Computed values

crystal & space group & system & method & result \\
\hline
Ba4As2O & I4mm & (100) surface, 12.6 Å film & HSE06 & theoretical lowest direct bandgap 0.356 eV \\
Ta₃W₃C₂N₄ & P3m1, No. 156 & - & HSE06 & elastic stiffness c33 953.9 GPa; elastic stiffness c44 268.4 GPa; isotropic Poisson ratio (VRH) 0.209 \\
AgInSeTe & Cc & (010) surface, 13.3 Å film & PBEsol & surface energy γ 0.29 J/m² \\
Ag3BiSe4 & Pmn21 & Cl substituting for Se (site 1 of 3), 1 in 16 & PBEsol & density of states within about 0.4 eV of the Fermi energy 0.572 states/eV per atom \\